{"compound": "Σ9 (asymmetric tilt) (552)/(1̄1̄2)[11̄0] grain boundary in bcc Ta", "method": "r2SCAN meta-GGA", "remark": "may depend on the cell's size", "radius of the largest interstitial hole, to the nearest nucleus [Å]": 2.09}